Calculated properties

crystal & space group & system & method & ionization potential [eV] \\
\hline
MgO$_4$S & Pnma & (1 0 0) face, O-terminated, with S and 3 O beneath, from the bulk band edges & r²SCAN & 10.4 \\
Ag$_3$In$_2$O$_{12}$P$_3$ & C2/c & (1 0 0) face, O-terminated, with O and O beneath, from the bulk band edges & HSE & 7.3 \\